{"compound": "a shorted capacitor of polar (Pca21) Hf0.5Zr0.5O2 (001) between Si-ended CoSi2(001) electrodes", "system": "8 cation planes thick, ordered alloy, fluorite-type CoSi2 strained to fit the film, abrupt single-domain model, polarization counted from cubic fluorite, with 1/2 O removed and 1/2 N added for each outermost cation at its top interface, polarized toward the top interface, at the interface that the polarization points away from", "method": "r²SCAN+rVV10", "remark": "not checked against measurements; the electrode is strained by up to 5.1%", "2D density of O(film)···Si(electrode) close contacts [per nm²]": 7.6, "d_min(O_film–Si_electrode) [Å]": 1.67, "average length of interfacial contacts between O atoms of the film and Si atoms of the electrode [Å]": 1.67, "2D density of Zr(film)···Si(electrode) close contacts [per nm²]": 7.6, "d_min(Zr_film–Si_electrode) [Å]": 3.18, "average length of interfacial contacts between Zr atoms of the film and Si atoms of the electrode [Å]": 3.28}